Compound  Space group  Case  experiment  Theory  Remark  Result
hexagonal manganese monotelluride  -  -  formation enthalpy = -111.3 kJ/mol (NiAs type)  revTPSS  not the ground state; doubtful: it includes the strain energy of another functional's geometry  formation enthalpy -0.11 eV per atom
WN (tungsten mononitride)  P6_3/mmc  -  -  LAK  -  DOS within ~0.2 eV of EF 0.297 states/eV per atom
Be1 Ge1 N2  P-6m2  -  -  PBE+D3(BJ)  -  unit cell dimension c 5.234 Å; theoretical density 4.331 g/cm3
InS  -  sheet, +6% biaxial strain in its plane  -  DFT (PBEsol)  -  E_strain 50.71 meV atom⁻¹; mean in-plane stress (σxx + σyy)/2 (negative in compression) 3.764 N/m
Nb2Mo2S5Se3  -  sheet, +3% biaxial strain in its plane  -  r²SCAN+rVV10  -  work function 6.05 eV
K3 Nb1 O8  I-42m  +2% biaxial strain in the (110) plane  -  PET-OMAD-S (machine-learned potential)  -  V/N 15.3 Å^3/atom
Ba1 O4 Os1 Sr1  I4mm  -  -  DFT (PBEsol)  -  V/N 14.2 Å^3/atom
Ge2 S1 Se1  P2_1/c  -  -  DFT (PBEsol)  doubtful: it includes the strain energy of another functional's geometry  relative energy vs. Pm ordering -1.026 meV atom⁻¹